BiSbIn2O6 in R3 by DFT (LDA) (remark: doubtful: it includes the strain energy of another functional's geometry) => ΔE_f -1.70 eV/atom
Al2NP in Pmn21, at p = 3 GPa by DFT (LDA) => mean atomic volume 13.9 Å^3/atom
TiZrCrMo3 in R3m by PET-OMat-S (machine-learned potential) => lowest Γ-point phonon frequency excluding acoustic modes (imaginary reported as negative) 162.9 cm^-1
antimony sulfobromide in C2/m by rVV10 => lowest Γ-point phonon frequency excluding acoustic modes (imaginary reported as negative) 40.25 cm^-1
LaAlS2 in P21/m by TPSS => mean atomic volume 21.5 Å^3/atom
ordered Mo0.75W0.25C in Cm by DFT-PBEsol => ΔE_f 0.24 eV/atom
ordered CdSe0.5Te0.5 in Pmmn by SevenNet-l3i5 (machine-learned potential) => ΔE_f -0.37 eV/atom
LaCuZnGe2 in I-4m2 by DFT-PBEsol (remark: without LO-TO splitting) => maximum zone-center phonon frequency (no LO-TO splitting) 239 cm^-1